Calculated properties

Calculations on [Ag(C3H4N2)(H2O)3]+ (solvent: water) (roughly tetrahedral, singlet, ligand bound by 1 ring N, protonated at ring N; ligand, in any protonation state: pyrazole) with ωB97M-V/SMD//B3LYP-D4 with no outer waters yield a Wiberg bond order between silver and the coordinated ring nitrogen of 0.25 and a Wiberg bond index for Ag–O(aqua) of 0.08.